Sr-Zn compound SrZn2 (P6/mmm, No. 191) | DFT-PBEsol | ΔH_f -0.20 eV/atom
Rb2NaRhCl6 (P-3m1), (10-10) surface, 18.0 Å film | DFT-r2SCAN | ionisation energy 5.61 eV